Cu in Fm-3m, (553) surface, unreconstructed, vicinal to (111) by RPBE on rescaled PBEsol geometries (remark: not checked against measurements) → vacuum work function 4.37 eV [observed: Cu (Fm-3m): work function 4.48 eV (approximate, photoelectric threshold)]